We ran MACE-MPA-0 (machine-learned potential) on AlBiS [Cmc21] (-2% equibiaxial strain in (001)) and found that its E_strained − E_unstrained is 5.951 meV per atom and its mean biaxial stress (tension positive) is -1.800 GPa. When TiMo2Si3Ge3 [C2] is calculated with r2SCAN, the electronic DOS in a window of about ±0.2 eV centered on the Fermi energy is 0.346 states/eV per atom.